Simulation summary

crystal  space group  case  theory  lowest optical phonon at the zone centre (negative if imaginary) [cm⁻¹]
Cd2SnSe2Te  Imm2  -  PET-OMat-S (machine-learned potential)  -31.88
Pd1 Te2  P3̄m1  -3% biaxial strain parallel to (0001), zero out-of-plane strain  PBE  85.25